DFT results

| Formula | System | Theory | Remark | Result |
|---|---|---|---|---|
| breaking by water, helped by NH3, of the Si-Si bond of an edge SiH(OH)-Si on a ten-atom silicon cage capped with H (a (100)-face cluster model of silicon), in aqueous solution | 3 added explicit waters, c(etchant) = 1 mol/L, associative path instead of the lowest path located | PBE0-D3(BJ)/SMD//B3LYP-D4 | this method missed its lab check; the vibrations don't confirm a saddle | ΔG‡(25 °C, largest rise from reactants or any earlier minimum) 56.1 kJ mol⁻¹ |
| the aqueous cleavage of the Sc-O bond of Sc(OH)2(H2O)-OSc(OH)2(H2O) (a cluster model of Sc2O3) by HF with H3O⁺ | 3 further explicit waters, etchant at 1 mol/L, its parts already together, an alternative to the lowest path found, a path on which the metal first binds the new group | PBE0-D3(BJ)/SMD//B3LYP-D4 | this method missed its lab check; the metal has fewer neighbors than in many solids, so may react far more easily than its film; the metal may hold too few waters; ωB97M-V's barriers on metals are below measured ones; forms with a further bridge, which can be much lower, were left out | ΔG‡(25 °C, largest rise from reactants or any earlier minimum) 49.1 kJ mol⁻¹ |
| the aqueous oxidation of the Si-Si bond of Si(SiH3)(OH)2-SiH3 (a cluster model of silicon) by HO2⁻ | 1 further explicit water, etchant at 1 mol/L, multistep oxidation | ωB97M-V/SMD//B3LYP-D4 | this method missed its lab check; rough, as its top isn't a saddle; with so few waters the barrier may be far off | ΔG‡(25 °C, largest rise from reactants or any earlier minimum) 22.6 kJ mol⁻¹; log10 of the pseudo-first-order Eyring rate constant per bond in s⁻¹ at 25 °C and 1 mol/L etchant 8.8 |
| the aqueous cleavage of the Si-Ge bond of Si(OH)3-GeH3 (a cluster model of SiGe) by water (helped by NH3) | 3 further explicit waters, etchant at 1 mol/L, associative path | ωB97M-V/SMD//B3LYP-D4 | this method missed its lab check; ωB97M-V's barriers for Ge and SiGe are far above those from measured etch rates | ΔG‡(25 °C, largest rise from reactants or any earlier minimum) 58.2 kJ mol⁻¹; log10 of the pseudo-first-order Eyring rate constant per bond in s⁻¹ at 25 °C and 1 mol/L etchant 2.6; log10 k_Eyring (second order, per bond, k in L mol⁻¹ s⁻¹, dilute limit, 25 °C) 2.6 |